{"formula": "HgCu₇", "sg": "Fm3̄m", "xc": "HSE06", "remark": "doubtful: it includes the strain energy of another functional's geometry", "ΔE_f [eV atom⁻¹]": 0.07}
{"formula": "Bi2O5", "sg": "C2/c", "case": "on the lattice of Sb2O5", "xc": "r2SCAN", "remark": "doubtful: the gap is so narrow that the bands may be crossed or inverted", "theoretical min. direct gap [eV]": 0.101}
{"formula": "MgHf2B6", "sg": "P6/mmm", "xc": "r2SCAN", "density [g/cc]": 8.438, "mean nearest-neighbour distance [Å]": 2.033, "lattice parameter a [Å]": 5.406, "lattice constant c [Å]": 3.469, "average Hf-site bond length (12 nearest neighbors) [Å]": 2.501}
{"formula": "Ti₂GaN MAX phase", "case": "+0.75% uniaxial strain along [0001]", "xc": "HSE06", "density of states within about 0.2 eV of the Fermi energy [states/eV per atom]": 0.307, "ΔE vs. the undeformed cell [meV atom⁻¹]": 0.449, "uniaxial stress (tension positive) [GPa]": 1.881}